Computed values

PBE+D3(BJ)+SOC predicts that tetragonal CuSe in #129 (uniaxially strained by -2.25% along [100], zero transverse strain) has a near-Fermi-level density of states (DOS, window half-width ≈ 0.2 eV) of 0.656 states/eV per atom and an average Fermi velocity of 4.763 10⁵ m/s.

RPBE predicts that tetragonal Ti3MoRuCo in #99 ((001)-plane biaxial strain: -1%) has a near-Fermi-level density of states (DOS, window half-width ≈ 0.2 eV) of 0.742 states/eV per atom, a near-E_F spin polarization of -4.80 % and a maximum site-projected spin moment of 0.569 μ_B.

r²SCAN predicts that hexagonal RhCu in #187 (remark: doubtful) has a near-Fermi-level density of states (DOS, window half-width ≈ 0.2 eV) of 1.024 states/eV per atom, a near-E_F spin polarization of -49.72 % and a maximum site-projected spin moment of 0.573 μ_B.

WC predicts that cubic perovskite CaMoO3 in #221 has a near-Fermi-level density of states (DOS, window half-width ≈ 0.2 eV) of 0.347 states/eV per atom.

GGA-PBE gives tetragonal TiWZn6 in #123 (biaxially strained by +3% in the (001) plane, cell otherwise fixed) a near-Fermi-level density of states (DOS, window half-width ≈ 0.2 eV) of 0.381 states/eV per atom.

GGA-PBE predicts that tetragonal Sc2Au2Sn in #127 (in the Sc2Ni2Sn lattice) has a near-Fermi-level density of states (DOS, window half-width ≈ 0.2 eV) of 0.365 states/eV per atom.

LAK predicts that hexagonal Ta2Ga in #194 has a near-Fermi-level density of states (DOS, window half-width ≈ 0.2 eV) of 0.636 states/eV per atom.

WC gives Au2CuInSn4 in P2/m (+0.75% uniaxial strain along [100]) a near-Fermi-level density of states (DOS, window half-width ≈ 0.2 eV) of 0.428 states/eV per atom.

GGA-PBE predicts that η-Hf3N2 has a near-Fermi-level density of states (DOS, window half-width ≈ 0.2 eV) of 0.314 states/eV per atom.

GGA-PBEsol predicts that orthorhombic TaSi2 in #70 has a near-Fermi-level density of states (DOS, window half-width ≈ 0.2 eV) of 0.287 states/eV per atom.

r²SCAN predicts that orthorhombic Ru3Ir5 in #38 ((001)-plane biaxial strain: +1.2%) (remark: doubtful: the k-mesh, or the interpolation on it, may be too coarse) has a near-Fermi-level density of states (DOS, window half-width ≈ 0.2 eV) of 0.976 states/eV per atom.

GGA-PBEsol gives CuSiSb2 in P4/mmm (at 6 GPa) a near-Fermi-level density of states (DOS, window half-width ≈ 0.2 eV) of 0.479 states/eV per atom.